Q: What does PBEsol ΔSCF on HSE06 geometries give for an O atom (bonded to 2 Si at 1.62 to 1.64 Å with an angle of 144°; 4.1 Å from the defect's centre; 0.6 Å into the amorphous SiO2 from the interface) at a Si vacancy with added H (charge 0; spin moment 1 μB; 3.0 Å into the Si from the interface) in a stack of SiO2/Si(001) (model 3) (remark: atoms' shifts narrowly missed their lab check; one small model of the interface; atoms move off their sites)?
A: The O 1s core-level shift in the initial-state approximation, with respect to the same atom in the absence of the defect is 0.07 eV and the final-state relaxation contribution to the O 1s BE shift vs. the same atom with no defect is -0.05 eV.